Simulation summary

* rhombohedral Pb₃MgSnS₅ (space group R3m): DFT-PBEsol lowest optical phonon at the zone centre (negative if imaginary) 35.70 cm⁻¹
* tetragonal WPt₄Al₃ (space group P4/mmm): EAM (force field) (remark: doubtful: it relaxed to a cell whose proportions differ from the given one's by over 8%) shear modulus (Hill average) 48.09 GPa, Young's modulus (Hill average) 132.6 GPa, elastic constant C11 269.4 GPa, elastic constant C12 130.8 GPa, elastic constant C13 158.2 GPa, elastic constant C33 206.8 GPa
* MgZnO2 (space group P4/nmm), 4 + 4 superlattice: DSH theoretical band gap 4.7 eV [experiment: Mg0.5Zn0.5O (alloy): band gap 4.5 eV (film, metastable solid solution)]
* tetragonal LaNiSiN (space group P4/nmm): DFT-r2SCAN bulk modulus 148 GPa
* orthorhombic ZnPt₂In (space group Pmm2), +0.5% biaxial strain in the (010) plane: DFT-PBEsol lowest optical phonon at the zone centre (negative if imaginary) 51.78 cm⁻¹
* In2GaAl3P6 (space group P31m): DFT-HSE06 theoretical smallest direct gap 2.462 eV
* In2PbGeTe2 (space group Cm), +3% biaxial strain in the (001) plane: rVV10 (remark: without LO-TO splitting) top optical phonon 197 cm⁻¹
* LaTiN2 (space group R-3m): r2SCAN+SOC density of states within about 0.2 eV of the Fermi level 0.298 states/eV per atom, mean Fermi velocity 6.333 10⁵ m/s
* CoNi3Cu8 (space group P-3m1): EAM (force field) bulk modulus 133 GPa
* hexagonal TaTiGe (space group P6̄2m): DFT-PBEsol (remark: doubtful: the average over energy may be far from the value at the Fermi level itself, and can even change the other way) density of states within about 0.2 eV of the Fermi level 0.765 states/eV per atom
* tetragonal Rh₃Sn (space group I4/mmm), -3% biaxial strain in the (100) plane, other dimensions held: SevenNet-l3i5 (machine-learned potential) lowest optical phonon at the zone centre (negative if imaginary) 121.9 cm⁻¹
* trigonal ordered ZrS₁.₅Te₀.₅ (space group P3m1): rev-vdW-DF2 (remark: without LO-TO splitting) top optical phonon 327 cm⁻¹